Simulation summary

Ca2IrO4 (space group I4/mmm) was studied in PBEsol, where its elastic constant C33 equals 309.3 GPa, its elastic constant C44 equals 55.98 GPa, its Poisson's ratio (Hill average) equals 0.349, its longitudinal speed of sound in a polycrystal equals 6.096 km/s, its transverse speed of sound in a polycrystal equals 2.935 km/s and its elastic Debye temperature equals 422.8 K.
C2H6Mg (space group P2_1/c) was studied in DD-RSH-CAM, where its calculated smallest direct gap equals 4.934 eV.
CoBaO2H (space group P4/mmm) was studied in PBEsol, where its elastic constant C13 equals 88.60 GPa, its elastic constant C33 equals 187.4 GPa, its elastic constant C44 equals 91.98 GPa, its largest spin moment on one atom equals 1.576 μB, its Poisson's ratio (Hill average) equals 0.260 and its longitudinal speed of sound in a polycrystal equals 5.935 km/s.
Within MACE-MPA-0 (machine-learned potential), NiPtBa2Sb2 (space group P-6m2) is found to have a lowest optical phonon at the zone centre (negative if imaginary) of 34.44 cm⁻¹.
Within SCAN, NiMoSb2 (space group P63/mmc) is found to have a density of states within about 0.2 eV of the Fermi level of 0.425 states/eV per atom.
Mn3B (space group I-42m) was studied in r2SCAN, where its density of states within about 0.4 eV of the Fermi level equals 1.124 states/eV per atom.
Within HSE06, MgY2Ni9 (space group R3m) (-1.5% biaxial strain in the (10-10) plane) is found to have a density of states within about 0.4 eV of the Fermi level of 0.339 states/eV per atom, a spin polarisation near the Fermi level of -18.92 % and a largest spin moment on one atom of 0.796 μB.
Within GFN1-xTB (tight binding), WMoNb2S6Se2 (space group P1) (-2% equibiaxial strain in (001)) is found to have a density of states within about 0.4 eV of the Fermi level of 0.560 states/eV per atom, an energy relative to the unstrained cell of 4.180 meV/atom and a mean in-plane stress, positive in tension of -2.673 GPa.
Within PBEsol, Mn5ZrHf4 (space group P4/mmm) (FM state) (remark: doubtful: the run may have ended in a false, metastable or unconverged electronic or spin state) is found to have a net magnetic moment of 0.19 μB/atom.
Within MACE-MPA-0 (machine-learned potential), BaZnC2O6 (space group R-3m) is found to have a shear modulus (Hill average) of 25.09 GPa, a Young's modulus (Hill average) of 67.65 GPa, an elastic constant C11 of 161.3 GPa, an elastic constant C12 of 77.13 GPa, an elastic constant C13 of 39.96 GPa and an elastic constant C33 of 83.83 GPa.
Ga3Ir4FeLa2 (space group P-4m2) was studied in r2SCAN (remark: not the ground state), where its elastic constant C13 equals 123.1 GPa, its elastic constant C33 equals 199.9 GPa, its elastic constant C44 equals 38.58 GPa, its largest spin moment on one atom equals 3.266 μB, its Poisson's ratio (Hill average) equals 0.375 and its longitudinal speed of sound in a polycrystal equals 4.103 km/s.
Within PBEsol, SrPtO3 (space group P6322) is found to have an elastic constant C13 of 65.51 GPa, an elastic constant C33 of 304.4 GPa, an elastic constant C44 of 45.69 GPa, a Poisson's ratio (Hill average) of 0.312, a longitudinal speed of sound in a polycrystal of 4.623 km/s and a transverse speed of sound in a polycrystal of 2.417 km/s.
TaHf2TiO8 (space group C222) was studied in SOGGA11 (remark: not the ground state), where its density of states within about 0.4 eV of the Fermi level equals 0.326 states/eV per atom, its spin polarisation near the Fermi level equals 77.02 % and its largest spin moment on one atom equals 0.779 μB.
Within MACE-MPA-0 (machine-learned potential), Pt6MoCr (space group P-6m2) is found to have a volume of 15.1 Å³/atom.
CaHF (space group P4/nmm) was studied in r2SCAN, where its formation energy equals -2.45 eV/atom.
GaCrInF6 (space group C2) was studied in HSE06 (remark: doubtful: two programs disagree under PBEsol), where its mean distance to the nearest neighbour equals 1.994 Å.
Within PET-OMat-S (machine-learned potential), IrFe2B3 (space group R32) is found to have an elastic constant C44 of 185.8 GPa, a Poisson's ratio (Hill average) of 0.284, a longitudinal speed of sound in a polycrystal of 6.805 km/s, a transverse speed of sound in a polycrystal of 3.737 km/s and an elastic Debye temperature of 594.5 K.
Within PBEsol+D3(BJ), cesium hexafluorobromate (space group R-3m) (+3% [0001] uniaxial strain, lateral dimensions fixed) is found to have a calculated smallest direct gap of 4.121 eV.
Within HSE06, Cu2Ag5 (space group I4/mmm) is found to have a formation energy of 0.03 eV/atom.
Within PBEsol, YLuK2F8 (space group P4/mmm) is found to have a mean electron effective mass of 0.67 m_e.
Within r2SCAN, Mn4V2GeSi (space group P4/mmm) (P4/mmm site ordering, fraction of unlike pairs = 33%) is found to have a density of states within about 0.4 eV of the Fermi level of 0.921 states/eV per atom and an energy relative to the P4/mmm order with 100% unlike pairs of 182.8 meV/atom.
PtCo4Ni3 (space group Pmm2) (+2% biaxial strain in the (010) plane, other dimensions held) was studied in r2SCAN, where its calculated band gap equals 0.00 eV.
CuRhCa3 (space group P2_1/m) (+1.6% equibiaxial strain in (100)) was studied in r2SCAN, where its longest distance from Cu to its first shell of neighbours equals 2.348 Å and its strain normal to the (100) plane equals -1.654 %.
C14H10Br4FeS9 (space group P-1) was studied in HSE06+D3(BJ), where its net magnetic moment equals 0.13 μB/atom.
CsK3S2 (space group Fmmm) was studied in HSE06, where its energy relative to the P-4m2 order equals -1.636 meV/atom.
Within r2SCAN+rVV10, NbTiSb (space group I4/mmm) is found to have a calculated band gap of 0.00 eV.
Within HSE06+D3, GaAl5In2Te4S4 (space group Cm) (+3.6% equibiaxial strain in (100)) is found to have a longest distance from Ga to its first shell of neighbours of 2.546 Å and a strain normal to the (100) plane of -2.836 %.
TiAuB (space group P-3m1) was studied in TPSS (remark: doubtful: it includes the strain energy of another functional's geometry), where its formation energy equals -0.67 eV/atom.
Within EAM (force field), Co3CuAl2 (space group P3m1) (at 1.5 GPa) (remark: doubtful: it relaxed to a cell whose proportions differ from the given one's by over 8%) is found to have a volume of 12.7 Å³/atom.
AgCu2 (space group P6_3/mmc) was studied in vdW-DF2 (remark: doubtful: it includes the strain energy of another functional's geometry), where its formation energy equals 0.25 eV/atom.
ThNa2As2 (space group P-3m1) was studied in HSE06, where its volume equals 26.3 Å³/atom.
AlRu3YAs (space group P-6m2) was studied in PET-OMat-S (machine-learned potential), where its lowest optical phonon at the zone centre (negative if imaginary) equals -63.99 cm⁻¹.